1. tetragonal Cu2TlAlSe4 (I-42m): PET-OMat-S (machine-learned potential) bulk modulus B 54 GPa
2. trigonal CoPd2Si6 (P-3m1): PBEsol near-Fermi-level density of states (DOS, window half-width ≈ 0.2 eV) 0.195 states/eV per atom
3. Sr2Ni2Si5Ge (Amm2), at 6 GPa: PBEsol near-Fermi-level density of states (DOS, window half-width ≈ 0.2 eV) 0.288 states/eV per atom
4. tetragonal Hf2VRu (P4/mmm): PBEsol (remark: not the ground state) basal-plane Drude plasma energy ħω_p 5.859 eV, c-axis unscreened plasma energy 4.993 eV, ρ0λ averaged over transport directions 6.732 10⁻¹⁶ Ω m², ab-plane ρ × λ 6.102 10⁻¹⁶ Ω m², bulk resistivity × MFP, c direction 8.480 10⁻¹⁶ Ω m², Voigt-Reuss-Hill Poisson ratio ν_VRH 0.302